Simulation summary

At the r2SCAN on HSE06 geometries level, substitutional technetium on the titanium site in rutile (TiO₂) (charge -1, spin 1, about D2h symmetry, nucleus: O with 3 Ti at 1.93 to 1.99 Å, 5.39 Å from the atom with the most spin, mean of 4 alike) (remark: the sign means little, as η is near 1) shows a ¹⁷O NQCC of 1.32 MHz.
At the r2SCAN on HSE06 geometries level, substitutional carbon on the oxygen site neighboring substitutional scandium on the hafnium site in Hf1 O4 Zr1 (Pc) (polar orthorhombic phase, Hf and Zr in alternate (001) planes, charge 0, spin 1/2, on the O site with 2 Hf and 1 Zr at a mean 2.11 Å, about C1 symmetry, nucleus: O with 1 C at 1.39 Å, 1 Sc at 2.05 Å and 1 Zr at 2.12 Å, 1.39 Å from the atom with the most spin) (remark: this charge is never the stable one) shows a ¹⁷O NQCC of -6.91 MHz and a ∫(ρ↑ − ρ↓) dV over the atom's Voronoi cell of 0.145 electrons.
At the r2SCAN on HSE06 geometries level, substitutional iron on the gallium site neighboring substitutional zinc on the gallium site in beta-Ga₂O₃ (C2/m) (charge 0, spin 2, on the Ga site with 4 O at a mean 1.84 Å and the Ga site with 6 O at a mean 2.00 Å, about C1 symmetry, nucleus: O with 3 Ga at 1.86 to 2.06 Å and 1 Fe at 2.13 Å, 2.13 Å from the atom with the most spin) shows a ¹⁷O NQCC of -2.11 MHz and a ∫(ρ↑ − ρ↓) dV over the atom's Voronoi cell of 0.068 electrons.
According to r2SCAN on HSE06 geometries, substitutional indium on the hafnium site neighboring substitutional zirconium on the hafnium site in monoclinic HfO₂ (charge 0, spin 1/2, about C1 symmetry, nucleus: O with 3 Hf at 2.09 to 2.15 Å and 1 O at 2.33 Å, 2.33 Å from the atom with the most spin) has a ¹⁷O NQCC of -4.70 MHz and a ∫(ρ↑ − ρ↓) dV over the atom's Voronoi cell of 0.306 electrons.
According to r2SCAN on HSE06 geometries, substitutional nitrogen on the oxygen site neighboring the yttrium vacancy in C-type Y₂O₃ (charge 0, spin 1, on the Y site with 6 O at a mean 2.28 Å, about C1 symmetry, nucleus: O with 4 Y at 2.29 to 2.31 Å, 3.71 Å from the atom with the most spin) (remark: the sign means little, as η is near 1) has a ¹⁷O NQCC of 0.91 MHz.
At the r2SCAN on HSE06 geometries level, substitutional silicon on the aluminum site neighboring substitutional silicon on the aluminum site in alpha-Al₂O₃ (charge +1, spin 1/2, about C1 symmetry, nucleus: O with 3 Al at 1.80 to 1.91 Å, 2.3 Å from the atom with the most spin) (remark: this charge is never the stable one) shows a ¹⁷O NQCC of 2.08 MHz and a ∫(ρ↑ − ρ↓) dV over the atom's Voronoi cell of 0.082 electrons.
At the r2SCAN on HSE06 geometries level, Ga on Mg's site next to Sc on Mg's site in MgO (Fm-3m) (charge -1, spin 1/2, about C2v symmetry, nucleus: O with 5 Mg at 2.04 to 2.15 Å and 1 Ga at 2.19 Å, 4.54 Å from the atom with the most spin, mean of 2 alike) shows a ¹⁷O NQCC of -0.78 MHz and a ∫(ρ↑ − ρ↓) dV over the atom's Voronoi cell of -0.008 electrons.
At the r2SCAN on HSE06 geometries level, P on Si's site next to P on Si's site in HfSiO4 (I41/amd) (charge +1, spin 1/2, about C1 symmetry, nucleus: O with 1 P at 1.68 Å and 2 Hf at 2.11 to 2.19 Å, 1.68 Å from the atom with the most spin) (remark: this charge is never the stable one) shows a ¹⁷O NQCC of -4.11 MHz and a ∫(ρ↑ − ρ↓) dV over the atom's Voronoi cell of 0.169 electrons.
At the HSE06 level, substitutional nickel on the tin site in rutile SnO₂ (P4₂/mnm) (charge +1, spin 1/2, about C2v symmetry, nucleus: O with 1 Ni at 1.85 Å and 2 Sn at 2.11 Å, 3.78 Å from the atom with the most spin) (remark: the sign means little, as η is near 1) shows a ¹⁷O NQCC of 9.72 MHz and an asymmetry parameter of the electric-field-gradient (EFG) tensor of 0.95.
At the r2SCAN on HSE06 geometries level, a gallium-on-zinc antisite defect neighboring substitutional lithium on the zinc site in Ga1 In1 O4 Zn1 (P2/m) (Ga and Zn ordered in rows, charge +1, spin 1/2, about C1 symmetry, nucleus: O with 2 Ga at 1.85 to 2.12 Å and 2 Zn at 2.05 to 2.06 Å, 2.62 Å from the atom with the most spin) shows a ¹⁷O NQCC of -2.96 MHz and a ∫(ρ↑ − ρ↓) dV over the atom's Voronoi cell of 0.080 electrons.
According to r2SCAN on HSE06 geometries, C on Si's site next to Zr on Si's site in α-quartz SiO2 (P3221) (charge +1, spin 1/2, about C1 symmetry, nucleus: O with 2 Si at 1.60 to 1.63 Å, 2.52 Å from the atom with the most spin) has a ¹⁷O NQCC of -4.57 MHz and a ∫(ρ↑ − ρ↓) dV over the atom's Voronoi cell of 0.081 electrons.
According to r2SCAN on HSE06 geometries, substitutional tantalum on the zirconium site neighboring substitutional yttrium on the zirconium site in monoclinic ZrO₂ (charge -1, spin 1/2, about C1 symmetry, nucleus: O with 3 Zr at 2.12 to 2.30 Å and 1 Ta at 2.19 Å, 2.19 Å from the atom with the most spin) has a ¹⁷O NQCC of -1.23 MHz and a ∫(ρ↑ − ρ↓) dV over the atom's Voronoi cell of 0.036 electrons.
According to r2SCAN on HSE06 geometries, substitutional manganese on the titanium site in tetragonal SrTiO₃ (charge -2, spin 5/2, about Ci symmetry, nucleus: O with 1 Ti at 1.81 Å, 1 Mn at 2.08 Å and 4 Sr at 2.66 to 2.85 Å, 2.08 Å from the atom with the most spin, mean of 6 alike) (remark: some of the distortion may be the host's own; the sign means little, as η is near 1) has a ¹⁷O NQCC of -0.41 MHz.
According to r2SCAN on HSE06 geometries, substitutional silver on the zinc site neighboring substitutional nitrogen on the oxygen site in wurtzite ZnO (charge +1, spin 1/2, about Cs symmetry, nucleus: O with 4 Zn at 1.93 to 2.03 Å, 4.8 Å from the atom with the most spin) (remark: this charge is never the stable one; the ground state is unsure) has a ¹⁷O NQCC of -1.55 MHz and a ∫(ρ↑ − ρ↓) dV over the atom's Voronoi cell of -0.017 electrons.
According to r2SCAN on HSE06 geometries, substitutional zirconium on the lanthanum site neighboring the oxygen vacancy in hexagonal La₂O₃ (P3̄m1) (charge 0, spin 1/2, on the O site with 4 La at a mean 2.39 Å, about Cs symmetry, nucleus: O with 1 Zr at 2.06 Å and 3 La at 2.37 to 2.46 Å, 2.06 Å from the atom with the most spin, mean of 2 alike) (remark: this charge is never the stable one; the sign means little, as η is near 1) has a ¹⁷O NQCC of -0.67 MHz.
At the r2SCAN on HSE06 geometries level, substitutional iridium on the germanium site in tetragonal GeO₂ (charge 0, spin 1/2, about D2h symmetry, nucleus: O with 3 Ge at 1.88 to 1.91 Å, 3.93 Å from the atom with the most spin, mean of 8 alike) shows a ¹⁷O NQCC of 7.82 MHz and a ∫(ρ↑ − ρ↓) dV over the atom's Voronoi cell of 0.002 electrons.
According to r2SCAN on HSE06 geometries, F on O's site next to interstitial H in ZrSiO4 (I41/amd) (charge +1, spin 1/2, about C1 symmetry, nucleus: O with 1 Si at 1.61 Å and 2 Zr at 2.12 to 2.20 Å, 2.12 Å from the atom with the most spin) (remark: this charge is never the stable one) has a ¹⁷O NQCC of 2.59 MHz and a ∫(ρ↑ − ρ↓) dV over the atom's Voronoi cell of 0.040 electrons.